Crystal & Case & Method & Remark & Energy change from the starting configuration at s = 2.72 Å [meV per 5-atom cell] & Energy change from the starting configuration at s = 3.12 Å [meV per 5-atom cell] & Energy change from the starting configuration at s = 3.52 Å [meV per 5-atom cell] & Energy change from the starting configuration at s = 3.91 Å [meV per 5-atom cell] & Energy change from the starting configuration at s = 4.29 Å [meV per 5-atom cell] & Energy change from the starting configuration at s = 4.68 Å [meV per 5-atom cell] \\
\hline
an α-In2Se3-type monolayer of In2Se2Te (Se-In-Se-In-Te from the bottom) & the polar form is the one with its fourfold metal below, uniform polarization reversal at fixed lattice, starting with the fourfold metal below and sixfold above, s is the path length over all atoms & r2SCAN+rVV10 & not checked against measurements; rough, as the gap is nearly or fully closed & 68.4 & 66.6 & 60.2 & 45.4 & 24.7 & 6.1 \\